LiGe (I41/a) by DFT (r2SCAN) -> formation energy per atom -0.3 eV/atom
RaIr4B4 (P42/n) by DFT (r2SCAN) -> computed bandgap energy 0.0 eV
Mo4CoB3 (I4/mcm) by DFT (r2SCAN) -> ρ_calc 9.01 g/cm^3, decomposition energy ΔEd (compound minus competing phases) 48 meV per atom, cohesive energy of the solid 6.10 eV/atom, electronic density of states at the Fermi level N(EF) 0.40 per eV per atom
LiC₈I (P3) by r²SCAN+rVV10 -> formation energy per atom -0.2 eV/atom
SrCaBi (I4/mmm) by DFT (r2SCAN) -> bulk modulus B0 32 GPa
Na3OsO4(OH)2 (P21/m) by hybrid DFT (HSE06) -> computed Eg (direct) 2.22 eV
AlU₃O₆(OH)₆ (R-3) by r²SCAN+U -> computed bandgap energy 2.3 eV
RbLuO₂ (R-3m), gap: G0W0, wavelength: 589, thickness: 500 by DFT (r2SCAN) -> computed Kane energy parameter of the lowest vertical band-to-band transition 2.42 eV
NaLi₂FeF₆ (P-31c) by r²SCAN+U -> computed bandgap energy 4.0 eV
shandite Co₃In₂S₂ by DFT (r2SCAN) -> maximum local moment m_max 0.96 Bohr magnetons, volume magnetization μ0M 0.00 T, spin polarization ratio at the Fermi energy (absolute value) 0.0 %, E(lowest non-FM order) − E(FM) -8 meV per magnetic atom
MnPd3O4 (Cmmm) by hybrid DFT (HSE06) -> formation energy per atom -0.9 eV/atom
BaRuSi (P4/nmm) by DFT (PBE) -> ρ_calc 5.04 g/cm^3, decomposition energy ΔEd (compound minus competing phases) -25 meV per atom, cohesive energy of the solid 4.96 eV/atom, electronic density of states at the Fermi level N(EF) 0.59 per eV per atom
Li₂CrO₂F (P-3m1) by r²SCAN+U -> volume per atom 9 Å^3/atom
Cs₂CN₂ (C2/m) by DFT (r2SCAN) -> ρ_calc 4.20 g/cm^3, decomposition energy ΔEd (compound minus competing phases) -265 meV per atom, cohesive energy of the solid 4.27 eV/atom
NaCuMg₃Se₄ (Pmm2) by DFT (r2SCAN) -> net magnetic moment μ 0.0 Bohr magnetons per atom
Cs2SrSn4 (P21/m), temperature: 300, doping: 20 by a constant relaxation time in r²SCAN with spin-orbit coupling -> n-type Seebeck coefficient S (CRTA, n = 10²⁰ cm⁻³, T = 300 K) -219 μV/K, thermopower at 300 K for hole doping of 10²⁰ cm⁻³ within the constant scattering time approximation 150 μV/K